[QSGW with the vertex] BaPbHf2S6 in Pmn21: band gap by QSGW with the vertex = 2.20 eV, least direct gap by QSGW with the vertex = 2.35 eV
[QSGW with the vertex] double perovskite Sr2AlTaO6 in Fm-3m: band gap by QSGW with the vertex = 6.71 eV, least direct gap by QSGW with the vertex = 6.71 eV